Calculated properties

When the gas-phase dissociation GeHMeCl2 → GeHCl2 + CH3 is calculated with ωB97M-V//ωB97X-D3(BJ) (remark: not checked against measurements), the dissociation energy at 0 K is 3.37 eV. When the band of the rock of CH3 bonded to C (mixed with the rock of CH2 bonded to C and N; the 3rd highest in wavenumber of 3 such; 2 modes per cell) at the reacting site after the step N-H* + Hf(NEtMe)4 → N-Hf(NEtMe)3* + HNEtMe on (0001)-oriented β-Si3N4 with 6.0 NH2 and 6.0 NH surface species per nm² (1.5 nm² cell) is calculated with r2SCAN+rVV10 (remark: the product may have lower forms), the weight of the assigned motion in the band is 40 %. When a C atom occupying a Si lattice site in B20 ruthenium monosilicide (in the growth that favours it most, with chemical potentials relative to the elements of 0 eV for C and -1.32 eV for Si) is calculated with r2SCAN with HSE06 band edges (remark: an unsure finite-size correction; not checked against measurements), the ΔEf(q = 0) with the Fermi energy at the VBM is 2.55 eV and the defect formation energy at mid-gap is 2.55 eV. We ran transition-state theory on RPBE//r2SCAN+rVV10 on the reaction Si2H6(g) + Cl* → SiH3* + SiH3Cl(g) (exchange with a surface group; the two bonds swap partners) at a surface Si atom that is rebonded to a step on Cl-covered Si(001)-2×1 with rebonded SB steps (4.73 nm² cell) (remark: not checked against measurements) and found that its lg(r/s⁻¹) per free surface site, gas → TS, 1 Torr, 400 °C is -21.5, its lg(r/s⁻¹) per free surface site, gas → TS, 1 Torr, 600 °C is -16.1, its lg(r/s⁻¹) per free surface site, gas → TS, 1 Torr, 800 °C is -12.7 and its lg(r/s⁻¹) per free surface site, gas → TS, 1 Torr, 1000 °C is -10.3. We ran r2SCAN on wurtzite GaN alloyed with Sc at 8.33% of the cation sites ((0001) film at +2% biaxial strain, one quasi-random Ga44Sc4N48 cell) (remark: not checked against measurements) and found that its a-axis lattice constant is 3.277 Å and its c-axis lattice parameter is 5.137 Å. We ran ωB97M-V//ωB97X-D3(BJ) on the dipolar dissociation (DD) channel e⁻ + InH2(OH2) → H⁻ + [InH(OH2)]⁺ + e⁻ (gas phase) (remark: not checked against measurements) and found that its thermochemical threshold Eth(0 K) is 7.99 eV. When the gas-phase dissociative ionization e⁻ + SiH3(hfac) → SiH2(hfac) + H⁺ + 2 e⁻ (hfac: hexafluoroacetylacetonato) is calculated with B2GP-PLYP-D3(BJ)//ωB97X-D3(BJ) (remark: not checked against measurements), the thermochemical threshold Eth(0 K) is 15.28 eV. We ran r2SCAN on Si vacancy in Mo5Si3 (space group I4/mcm) (remark: this method missed its lab check on diffusion in compounds) and found that its effective defect formation energy in the stoichiometric compound at 300 °C is 1.52 eV. We ran RPBE//r2SCAN+rVV10 on the reaction Sc(HCOO)* + HCOOH(g) → Sc(HCOO)2* + H* (on O) at a top Sc atom (originally bonded to 5 O) on bare bixbyite Sc2O3(111) (1.67 nm² cell) (remark: not checked against measurements; a state may be metastable) and found that its ΔE_rxn for the ligand-uptake step is -0.51 eV. We ran r2SCAN with a full core hole on an O atom (neighbours Ga at 1.87 Å (which has 4 O), Zn at 2.08 Å (4 O), Zn at 2.13 Å (4 O), In at 2.19 Å (6 O)) in InGaZnO4 (amorphous, low density, 5.24 g/cm³) (defect-free, quenched sample 2, 1 eV broadening, energy scale calibrated to ZnO's measured peak) (remark: such values missed their lab check; a learned potential made the glass) and found that its oxygen K-edge photoabsorption onset (defined by σ reaching 0.25 Mb) is 532.30 eV, its O K-edge XAS centroid (528–548 eV) is 538.33 eV, its energy position of peak 1 of 3 in the O K-edge X-ray absorption near-edge structure is 534.3 eV, its position of the 2nd of 3 oxygen K-edge absorption peaks is 536.6 eV and its O K-edge XANES peak position (peak 3 of 3) is 538.7 eV. We ran scalar-relativistic r2SCAN on the isolated neutral Zn–Rh diatomic system (lowest electronic state found, classical scattering by the repulsive part of the potential, by centre-of-mass energy) (remark: not checked against measurements) and found that its MTCS at 100 eV is 4.14 Å², its MTCS at 300 eV is 2.61 Å², its MTCS at 1000 eV is 1.43 Å² and its MTCS at 3000 eV is 0.785 Å². We ran LAK on r2SCAN geometries on an O atom (bonded to 3 Ga; 3.13 Å from the defect) at an O vacancy (charge +2; the missing O was bonded to 3 Ga; nearest metals Ga at 2.0 Å, Ga at 2.1 Å, Ga at 2.2 Å, Ga at 2.9 Å and Ga at 3.5 Å) in amorphous 1:4:1 indium-gallium-zinc oxide (remark: such values missed their lab check; a learned potential made the glass; includes a lasting rearrangement of the glass) and found that its ¹⁷O quadrupole coupling C_Q (eQV_zz/h) is 3.26 MHz. We ran harmonic transition-state theory on r2SCAN+rVV10//rev-vdW-DF2 on the reaction Ti(Cp)* + H* → Ti* + CpH* on Si-terminated C54-TiSi2(111) (remark: the same calculation in rev-vdW-DF2 missed its lab check on barriers; only an estimate, as no saddle converged) and found that its log10 of the forward rate constant in s⁻¹ at 200 °C, per site at unit coverages is -15.4, its log10 of the forward rate constant in s⁻¹ at 300 °C, per site at unit coverages is -10.3, its log10 of the forward rate constant in s⁻¹ at 400 °C, per site at unit coverages is -6.7 and its base-10 logarithm of the per-site reverse rate constant in s⁻¹ at 300 °C and unit coverages is 10.2. When the reaction BH3(g) → BH2* + H* (dissociative adsorption) at the two atoms of one dimer (bare Ge and bare Ge) on H-terminated Si(001)-(2×1) except at the reaction site (2.36 nm² cell) is calculated with rev-vdW-DF2//r2SCAN+rVV10 (remark: r2SCAN+rVV10 missed its lab check on barriers), the Ea from the adsorbed state is 0.08 eV, the apparent barrier referenced to separated reactants is -1.29 eV and the Ea,rev is 0.27 eV. We ran ωB97M-V//r2SCAN+rVV10 on the reaction O-H* + Hf(MeCp)2Me2 → O-Hf(MeCp)Me2* + MeCpH (Hf(MeCp)2Me2 = dimethylbis(methylcyclopentadienyl)hafnium) at a full inhibitor layer of aniline (bound by aniline + OH* → C6H6N* + H2O; 4.2 per nm²), less one molecule per cell, on amorphous HfO2 surface with an OH density of 6.7 nm⁻² (1.19 nm² cell) (remark: not checked against measurements; a surface atom is drawn up, over an unknown barrier; an unconfirmed saddle; one patch of a glass that a learned potential made) and found that its transition-state energy referenced to the reactants at infinite separation is 2.19 eV, its activation barrier relative to the adsorbed state is 3.17 eV and its increase in TS energy caused by the inhibitor, relative to the uninhibited surface, each at its best site is 2.10 eV. We ran HISS on a peroxide defect formed by hole self-trapping (charge state +2) in amorphous In-Ga-Zn-O (In:Ga:Zn = 1:1:4) (on atoms within a few Å of an O site at the top of the valence band, originally bonded to Zn at 1.93 Å, Zn at 1.98 Å, Zn at 2.00 Å, Zn at 2.04 Å) (remark: a learned potential made the glass; not checked against measurements, and a related check on crystals missed; one site in one model) and found that its (2+/0) thermodynamic transition level below the conduction band edge is 2.26 eV and its (2+/0) thermodynamic transition level above the valence band edge is 1.05 eV.